First-principles data

r²SCAN gives NdMgNi4H7 (F-43m) a crystal density of 6.16 g/cm3, an energy relative to the most stable decomposition products of 101 meV atom⁻¹ and a DOS at the Fermi level of 0.31 per eV per atom.